DFT results

When SnGa₄Sb₂Se (space group I4̄2m) is calculated with AMSET without the carriers' screening of phonons (r²SCAN's bands fitted to HSE06's, with spin-orbit coupling), the conductivity with 10¹⁹ holes per cm³ at 600 K by AMSET is 132 S/cm and the mobility with 10¹⁹ holes per cm³ at 600 K by AMSET is 82 cm²/(V s).